At the r²SCAN+rVV10 level, Z-phase CrNTa [P4/nmm] (biaxially strained by -0.75% in the (001) plane) shows a density of states within about 0.2 eV of the Fermi level of 0.338 states/eV per atom, an energy relative to the unstrained cell of 3.373 meV/atom and a mean in-plane stress, positive in tension of -6.450 GPa.
At the vdW-DF level, AgV5 [Cmmm] shows a density of states within about 0.2 eV of the Fermi level of 1.024 states/eV per atom.
According to HSE, BaMgAl3 [I-4m2] (+2% uniaxial strain along [100], other dimensions held) has a density of states within about 0.2 eV of the Fermi level of 0.295 states/eV per atom, an energy relative to the unstrained cell of 2.685 meV/atom and a uniaxial stress, positive in tension of 1.655 GPa.
At the HSE level, Ni8Re [I4/mmm] shows a density of states within about 0.2 eV of the Fermi level of 0.551 states/eV per atom.